Simulation summary

RbBrF6 (R-3m), +3% biaxial strain in the (10-10) plane; TM; mean in-plane stress, positive in tension: 1.272 GPa
ordered AlSe0.25S0.75 (Cm); M06-SX; theoretical smallest direct gap: 2.153 eV
HfSnPt2Se8 (P2/m), -1.2% uniaxial strain along [100]; vdW-DF-cx (remark: doubtful: the gap is so narrow that the bands may be crossed or inverted); theoretical smallest direct gap: 0.580 eV
Cu3Nb (Pm-3m); WC; lowest optical phonon at the zone centre (negative if imaginary): 95.34 cm⁻¹